According to HSE06, the (110) surface of PdAuSn (space group I4mm) (12.5 Å film) has a vacuum work function of 4.66 eV.

At the HSE06 level, the (110) surface plane of FeTa (space group Pm-3m, #221) (10.7 Å thick film) (remark: doubtful) shows a vacuum work function of 4.43 eV.

At the LDA level, the (100) surface of MnPt5 (space group Cmmm) (7.7 Å film) shows a vacuum work function of 5.51 eV.

At the LDA level, the (11-20) surface plane of InTeS2 (space group R-3m, #166) (7.5 Å thick film) shows a vacuum work function of 4.62 eV.